[DFT-HSE06] hexagonal Rb2SiF6 (#186): computed Eg = 9.64 eV
[DFT-r2SCAN] Na3Bi2InS6 (C2/m): size of the In NMR quadrupolar coupling CQ = 19.7 MHz, highest-frequency In NQR line = 3.24 MHz
[DFT-r2SCAN] monoclinic Sc5Ga5Al2 (#12): real part of the dielectric function at 633 nm = 1.1, imaginary part of the dielectric function at 633 nm = 20
[DFT-r2SCAN] cubic ThRu4P12 (#204): electron DOS mass mde = 4.8 m₀, NC (300 K) = 2.6e+20 per cm³, CB1–CB2 separation = 0.11 eV, hole effective mass = 0.28 m₀, hole DOS effective mass = 0.27 m₀, NV (300 K) = 3.5e+18 per cm³
[r2SCAN+U] manganostibite (Mn7SbO8(AsO4)): rigidity modulus = 48.0 GPa, modulus of elasticity = 129 GPa, Poisson's ratio = 0.34, ρ = 5.01 g/cm³, hydrostatic bulk modulus = 135 GPa, universal anisotropic index = 0.31 [lab value: density 4.949 g/cm³ (manganostibite)]
[r2SCAN shifted to the HSE06 gap] rhombohedral Li4HoTm3S8 (#166) (remark: 4f levels left out): energy at which direct absorption first reaches 1 per micrometre = 3.99 eV, computed absorption threshold measured from the band-gap energy = 1.06 eV, energy at which direct absorption first reaches 10 per micrometre = 4.05 eV, α_dir(589 nm) = 0.00 per μm, ideal solar cell efficiency η (thickness L = 0.5 μm, direct absorption) = 0.1 %
[r2SCAN+rVV10] triclinic C3H11N6O3PS2 (#2): shortest H–N bond length = 1.01 Å, shortest C–O bond length = 1.23 Å, shortest P–N bond length = 1.70 Å, shortest P–S bond length = 1.95 Å
[r2SCAN+U+rVV10] RbKCoCl4 (P21/m): electron DOS mass mde = 15 m₀, NC (300 K) = 1.5e+21 per cm³, separation between the lowest conduction band and the next one of the same spin = 0.00 eV, hole effective mass = 11 m₀, hole DOS effective mass = 10 m₀, NV (300 K) = 8.3e+20 per cm³
[r2SCAN+rVV10] monoclinic RbK5I6 (#12): computed Eg = 4.54 eV
[DFT-r2SCAN] Ho4Ni10Ga21 (C2/m): Bader partial charge averaged over Ho sites = 1.52 e, Bader partial charge averaged over Ni sites = -0.65 e, Bader partial charge averaged over Ga sites = 0.02 e
[r2SCAN with spin–orbit coupling] monoclinic ScInCrCl6 (#5): magnetocrystalline anisotropy coefficient = 0.23 MJ/m³, magnetocrystalline anisotropy (MCA) = 0.36 meV per magnetic atom, total spin magnetisation (μ₀M_spin) = 0.19 T
[DFT-r2SCAN] cubic Fr2RbInF6 (#225): computed minimum direct band gap = 6.34 eV, computed band gap in the presence of spin-orbit coupling = 6.11 eV, computed lowest direct bandgap including spin-orbit interaction = 6.30 eV
[DFT-r2SCAN] tetragonal Nb2PtCu (#123): elastic stiffness C11 = 250 GPa, elastic stiffness C12 = 201 GPa, elastic stiffness C13 = 160 GPa, elastic stiffness C33 = 331 GPa, elastic stiffness C44 = 122 GPa, elastic stiffness C66 = 93.6 GPa
[DFT-r2SCAN] tetragonal Mg2HfPd3 (#123): size of the Hf NMR quadrupolar coupling CQ = 211 MHz, highest-frequency Hf NQR line = 45.1 MHz
[DFT-r2SCAN] monoclinic BaSrSiO4 (#11): size of the Sr NMR quadrupolar coupling CQ = 52.0 MHz, highest-frequency Sr NQR line = 8.53 MHz, EFG Vzz (Si) = 0.46 ×10²¹ V/m², EFG asymmetry (Si) = 0.85
[DFT-r2SCAN] La3ZnIn2 (P-3m1): small-sphere absorption in water over the 400–700 nm range = 18 μm²/μm³, small-sphere absorption in water over the 700–1350 nm range = 4.4 μm²/μm³
[DFT-r2SCAN] monoclinic ZrMn2Pd8 (#12): E_form = -0.53 eV/atom
[DFT-r2SCAN] orthorhombic Ti2Nb5Ru (#55): E_form = -0.14 eV/atom
[r2SCAN shifted to the HSE06 gap with spin–orbit coupling] K3I2Br (P-3m1): energy at which direct absorption first reaches 1 per micrometre = 4.75 eV, computed absorption threshold measured from the band-gap energy = 0.12 eV, energy at which direct absorption first reaches 10 per micrometre = 5.92 eV, α_dir(589 nm) = 0.00 per μm, ideal solar cell efficiency η (thickness L = 0.5 μm, direct absorption) = 0.0 %
[DFT-r2SCAN] tetragonal ordered Zr0.25Ti0.75Fe (#123): unscreened Drude ħω_p = 5.46 eV, minimum unscreened plasma energy over polarizations = 5.40 eV, lowest-energy plasmon = 9.80 eV, absorptance averaged over the solar spectrum in the opaque limit = 43 %, VLT (10 nm film) = 25 %, hyperbolic window width = 0.00 eV
[DFT-r2SCAN] tetragonal Zr2Co2Pt (#127): computed Eg = 0.00 eV
[DFT-r2SCAN] tetragonal La4YN5 (#79): mean La Bader volume = 19.9 Å3, mean Y Bader volume = 14.3 Å3, mean N Bader volume = 17.2 Å3
[r2SCAN+rVV10] triclinic C14H13IN2O3 (#2): per-atom electron population of the occupied C(2p) states = 2.8, C 2p-band center vs. VBM (occupied states) = -5.34 eV, per-atom electron population of the occupied H(1s) states = 0.7, H 1s-band center vs. VBM (occupied states) = -5.93 eV, per-atom electron population of the occupied O(2p) states = 4.2, O 2p-band center vs. VBM (occupied states) = -4.39 eV
[DFT-r2SCAN] ZrMn6Ge5Sb (P-6m2): ρλ along the worst axis = 56.6 ×10⁻¹⁶ Ω m²